First-principles data

[r2SCAN+rVV10] cesium chloride (CsCl4) (P2_1/c): zz component of the Cs electric-field-gradient tensor in its principal axis system = 2.37 ×10²¹ V/m², Cs-site field-gradient asymmetry parameter = 0.59, magnitude of the Cs quadrupole coupling constant = 0.196 MHz, highest Cs NQR frequency = 0.041 MHz
[r²SCAN] Nb2Fe3Al (P63/mmc): ε′(633 nm) = -1.7, Im(ε) at 633 nm = 26
[r²SCAN] Mg3Pd2Ga7 intermetallic (R-3m): mean atoms-in-molecules (AIM) charge on Mg = 1.57 e, mean atoms-in-molecules (AIM) charge on Pd = -0.91 e, mean atoms-in-molecules (AIM) charge on Ga = -0.41 e
[r2SCAN+rVV10] RbRe2O4F7 (P2/c): magnitude of the Re quadrupole coupling constant = 1579 MHz, highest Re NQR frequency = 468 MHz
[r2SCAN+rVV10] GaH4Br (P1): electron DOS mass m_de = 2.7 m0, CB effective density of states at 300 K = 1.1e+20 cm⁻³, spacing of the two lowest CBs = 0.76 eV, effective mass of holes = 1.5 m0, valence band DOS mass = 3.8 m0, effective density of states at the valence band edge at 300 K = 1.9e+20 cm⁻³
[r2SCAN+rVV10] C16H8F4I2N2S (C2/c): mean atoms-in-molecules (AIM) charge on C = 0.24 e, mean atoms-in-molecules (AIM) charge on H = 0.09 e, mean atoms-in-molecules (AIM) charge on N = -1.31 e, mean atoms-in-molecules (AIM) charge on S = 0.20 e, mean atoms-in-molecules (AIM) charge on I = 0.30 e, mean atoms-in-molecules (AIM) charge on F = -0.69 e
[r2SCAN+rVV10] C2H8I2N4S2 (C2/c): S 3p orbital occupancy per atom = 4.2, centroid of the occupied S 3p PDOS (E_VBM = 0) = -2.51 eV, I 5p orbital occupancy per atom = 5.3, centroid of the occupied I 5p PDOS (E_VBM = 0) = -1.22 eV
[r²SCAN] Sc5Au4Al intermetallic (P4/mmm): plasma frequency = 4.40 eV, rms band velocity at the Fermi level = 5.02 ×10⁵ m/s, figure of merit ρ_0λ = 13.5 ×10⁻¹⁶ Ω m², ω_p,min = 3.44 eV, maximum Drude plasma frequency = 4.81 eV, resistivity–mean free path product along the best axis = 11.9 ×10⁻¹⁶ Ω m²
[r²SCAN] Nb5Pd4Pt (P4/mmm): plasma frequency = 6.06 eV, rms band velocity at the Fermi level = 5.61 ×10⁵ m/s, figure of merit ρ_0λ = 8.17 ×10⁻¹⁶ Ω m², ω_p,min = 5.19 eV, maximum Drude plasma frequency = 6.45 eV, resistivity–mean free path product along the best axis = 7.30 ×10⁻¹⁶ Ω m²
[r²SCAN] thallium chromium osmium oxide (TlCrOsO6) (P312): ρλ figure of merit along the worst transport axis = 70.1 ×10⁻¹⁶ Ω m²
[HSE06] CsAuNpS3 (Cmcm): computed E_g = 1.9 eV
[r2SCAN+rVV10] K2CeAcSe4 (P2/m): Ce spin moment magnitude (with SOC) = 1.01 μB
[r²SCAN] Rh4CuAl3 intermetallic (R-3m): ρλ figure of merit along the worst transport axis = 14.5 ×10⁻¹⁶ Ω m²
[r²SCAN] Ca4PdN (C2/c): plasma frequency = 2.41 eV, rms band velocity at the Fermi level = 3.74 ×10⁵ m/s, figure of merit ρ_0λ = 33.9 ×10⁻¹⁶ Ω m², ω_p,min = 1.58 eV, maximum Drude plasma frequency = 3.19 eV, resistivity–mean free path product along the best axis = 21.5 ×10⁻¹⁶ Ω m²
[r²SCAN] ordered Sc7Hf0.5Ti0.5 (Amm2): ρλ figure of merit along the worst transport axis = 32.6 ×10⁻¹⁶ Ω m², spin polarization P of the electric current = 36 %
[r²SCAN] RhIrIn2 intermetallic (Pmmm): imaginary part of the dielectric constant due to interband transitions at 0.5 eV = 29, imaginary part of the dielectric constant due to interband transitions at 0.75 eV = 18, imaginary part of the dielectric constant due to interband transitions at 1 eV = 17, imaginary part of the dielectric constant due to interband transitions at 1.25 eV = 16, imaginary part of the dielectric constant due to interband transitions at 1.5 eV = 16, imaginary part of the dielectric constant due to interband transitions at 2 eV = 14